First-principles data

galena (PbS) in Fm-3m, on the r2SCAN+rVV10 structure by evGW0 -> computed smallest direct band-gap energy Eg,dir 0.95 eV; vs measured: smallest direct gap 0.41 eV (rocksalt, 300 K, direct)